Task: estimate the r2SCAN result for Pt₆BBi₂ (C2/m).
Answer: real part of the dielectric function at 633 nm 3.6 and imaginary relative permittivity (2nk) at 633 nm 30

Q: What does r2SCAN give for DyCuAl (P6̄2m)?
A: The real part of the dielectric function at 633 nm is -0.50 and the imaginary relative permittivity (2nk) at 633 nm is 19.

Task: estimate the r2SCAN result for KV2TeO8 (C2/m).
Answer: real part of the dielectric function at 633 nm 2.8 and imaginary relative permittivity (2nk) at 633 nm 1.3

Task: estimate the r2SCAN result for La₃Y₂NbN₆ (C2/m).
Answer: real part of the dielectric function at 633 nm 4.7 and imaginary relative permittivity (2nk) at 633 nm 1.6

Q: What does r2SCAN give for Rh₂ZnGa (P4/mmm)?
A: The real part of the dielectric function at 633 nm is 1.6 and the imaginary relative permittivity (2nk) at 633 nm is 16.

Q: What does r2SCAN give for NiPd3As8 (R-3)?
A: The real part of the dielectric function at 633 nm is 12 and the imaginary relative permittivity (2nk) at 633 nm is 32.

Task: estimate the r2SCAN result for Pd3ZnB (Cmmm).
Answer: real part of the dielectric function at 633 nm -0.06 and imaginary relative permittivity (2nk) at 633 nm 20

Q: What does r²SCAN+rVV10 give for Sc₄SbTe₃ (Cmmm)?
A: The real part of the dielectric function at 633 nm is 3.9 and the imaginary relative permittivity (2nk) at 633 nm is 5.7.

Q: What does r2SCAN give for PdAu₅Zn₆ (Immm)?
A: The real part of the dielectric function at 633 nm is -14 and the imaginary relative permittivity (2nk) at 633 nm is 4.7.

Task: estimate the r2SCAN result for Ba2Pt3ZnGa4 (P-4m2).
Answer: real part of the dielectric function at 633 nm -5.9 and imaginary relative permittivity (2nk) at 633 nm 16

Q: What does r²SCAN+rVV10 give for Sr₄SbAs₂ (I4̄2d)?
A: The real part of the dielectric function at 633 nm is 6.1 and the imaginary relative permittivity (2nk) at 633 nm is 0.22.

Task: estimate the r2SCAN result for Sc2Pd5In (Pbam).
Answer: real part of the dielectric function at 633 nm 7.8 and imaginary relative permittivity (2nk) at 633 nm 28

Task: estimate the r2SCAN result for La₂Ag₃Sn₂ (C2/m).
Answer: real part of the dielectric function at 633 nm 3.1 and imaginary relative permittivity (2nk) at 633 nm 16

Q: What does r2SCAN give for La3NiGa (C2/m)?
A: The real part of the dielectric function at 633 nm is -1.9 and the imaginary relative permittivity (2nk) at 633 nm is 25.

Task: estimate the r²SCAN+rVV10 result for CaPtBi (F4̄3m).
Answer: real part of the dielectric function at 633 nm 2.5 and imaginary relative permittivity (2nk) at 633 nm 5.8

Q: What does r2SCAN give for Sc₂Ru₅B₄ (Pbam)?
A: The real part of the dielectric function at 633 nm is 21 and the imaginary relative permittivity (2nk) at 633 nm is 18.

Task: estimate the r2SCAN result for Ni₆In₂C (P4/mmm).
Answer: real part of the dielectric function at 633 nm -3.8 and imaginary relative permittivity (2nk) at 633 nm 14

Q: What does r2SCAN give for CoPtBe₂ (Fm3̄m)?
A: The real part of the dielectric function at 633 nm is -0.57 and the imaginary relative permittivity (2nk) at 633 nm is 28.

Task: estimate the r2SCAN result for KAu₃Sn₃ (Pmmn).
Answer: real part of the dielectric function at 633 nm -10 and imaginary relative permittivity (2nk) at 633 nm 23

Task: estimate the r2SCAN result for BaAgIn₂Ge (I4mm).
Answer: real part of the dielectric function at 633 nm 6.5 and imaginary relative permittivity (2nk) at 633 nm 34

Q: What does r2SCAN give for SrAu₆Al (R3̄m)?
A: The real part of the dielectric function at 633 nm is -9.0 and the imaginary relative permittivity (2nk) at 633 nm is 22.

Task: estimate the r2SCAN result for Ca₂Rh₄InGe₃ (P4̄m2).
Answer: real part of the dielectric function at 633 nm -6.4 and imaginary relative permittivity (2nk) at 633 nm 16

Task: estimate the r2SCAN result for MgNi₃Zn₄ (P4/mmm).
Answer: real part of the dielectric function at 633 nm -3.7 and imaginary relative permittivity (2nk) at 633 nm 10

Q: What does r2SCAN give for Rh₂TiIn (Fm3̄m)?
A: The real part of the dielectric function at 633 nm is 10 and the imaginary relative permittivity (2nk) at 633 nm is 19.